Computed values

[r²SCAN+D4] periclase (magnesia), (110) surface plane, thickness t = 7.5 Å: ionization energy = 4.8 eV; vs measured: MgO (Fm-3m): ionisation energy = 9.1 eV (UPS)